First-principles data

Compound	Space group	System	Method	Remark	Result
titanium tritelluride	P4/mmm, No. 123	-	r2SCAN	-	volume per atom 29 A^3/atom
ordered Pt2CuIn0.5Ga0.5	I4/mmm, No. 139	-	OFR2	-	calculated band gap Eg 0.0 eV
Ni4Sn	R-3m, No. 166	constrained to the Cu4Sn lattice	TM	-	net spin moment 0.4 μB per atom
WNi7	I4/mmm, No. 139	-	HSE06	doubtful: it includes the strain energy of another functional's geometry	E_f 0.2 eV per atom
SrP	C2/m, No. 12	-	r²SCAN+D4	-	calculated band gap Eg 0.0 eV
Rb3SeO4F	I4/mcm	-	r2SCAN	-	calculated lowest direct bandgap 4.910 eV
Lu6Ga2N	Fm-3m, No. 225	-	r2SCAN	-	ν_VRH 0.241; vL (polycrystal) 3.646 km/s; transverse wave speed cT in a polycrystalline solid 2.130 km/s; Debye temperature derived from elastic moduli 252.4 K
YZnSn2	P4/nmm, No. 129	uniaxially strained by +1.2% along [100]	PET-MAD-S 1.6 (machine-learned potential)	-	volume per atom 23 A^3/atom
ordered MgSn0.5Si0.5N2	I-4, No. 82	(001) biaxial strain, ε = -3%	PBEsol	-	lowest optical phonon frequency at Γ (imaginary shown as negative) 215.3 1/cm; mean high-frequency relative permittivity 5.247; directionally averaged long-wavelength refractive index 2.291; birefringence (ne − no) 0.090
Pb4SnS3Se2	I4/mmm	-	MACE-MPA-0 (machine-learned potential)	-	volume per atom 28 A^3/atom
Na2ZnSnSe4	Fmm2	-	HSEsol	-	calculated band gap Eg 1.6 eV
BaAg2Ga3	P6/mmm, No. 191	-	PET-OMAD-S (machine-learned potential)	-	E_f -0.3 eV per atom